{"formula": "BaRhTeF", "sg": "P4/nmm", "xc": "r2SCAN meta-GGA", "density [g/cm³]": 7.00, "formation energy with respect to competing phases [meV/atom]": 120, "E_coh per atom [eV per atom]": 4.73, "electronic DOS g(EF) [per eV per atom]": 0.57}
{"formula": "Ti3W2N6", "sg": "I-4m2", "xc": "r2SCAN meta-GGA", "net magnetization [μB per atom]": 0.00}
{"formula": "Ba2ZrTcO6", "sg": "I4/mcm", "xc": "r2SCAN meta-GGA", "calculated minimum direct energy gap [eV]": 1.61}
{"formula": "GdRu3B2", "sg": "P6/mmm", "xc": "r2SCAN meta-GGA", "average energy of the filled Ru d states [eV]": -2.58}
{"formula": "LuHf4N5", "sg": "R-3m", "xc": "r2SCAN meta-GGA", "formation energy [eV per atom]": -1.94}
{"formula": "BaLu2F8", "sg": "C2/m", "xc": "DFT (PBE)", "volume [Å^3/atom]": 14.0}
{"formula": "LiAsSe2", "sg": "Pca21", "xc": "r2SCAN meta-GGA", "density [g/cm³]": 4.25, "formation energy with respect to competing phases [meV/atom]": 25, "E_coh per atom [eV per atom]": 2.99}
{"formula": "VOF3", "sg": "P42nm", "xc": "HSE06+D3", "net magnetization [μB per atom]": 0.00}
{"formula": "Li3MnIrO5", "sg": "C2/m", "xc": "r2SCAN meta-GGA", "volume [Å^3/atom]": 8.9}
{"formula": "Sr3WO6", "sg": "Fm-3m", "xc": "GW (G₀W₀@r²SCAN)", "calculated bandgap energy [eV]": 4.76}
{"formula": "BaFe2Se2S2", "sg": "C2/m", "case": "transition: Néel", "xc": "r²SCAN fit to orders, Monte Carlo", "T_N (fit to magnetic configurations) [K]": 720}
{"formula": "NaScSe2", "sg": "Fd-3m", "xc": "r2SCAN meta-GGA", "remark": "the crystal is unstable", "energy to release solid Se [eV per Se atom]": 3.49}